DFT results

## adsorbate-free Mo(110), surface Mo atom (bonded to 10 Mo, and to F of the adsorbate; 0.1 Å above the adsorbate-free surface's top heavy atom; one of 4 alike) beside intact adsorbed TaF5, coverage 0.89 per nm²
PBEsol ΔSCF on r2SCAN+rVV10 geometries results
remark: its lab check passed, but had no case like this; partly dissociated, with a bond stretched by over 18%
core-level Mo 3d5/2 binding energy (from the Fermi level, calibrated to one measured line): 227.83 eV
core-level Mo 3d5/2 binding-energy shift (relative to the substrate's own line): -0.07 eV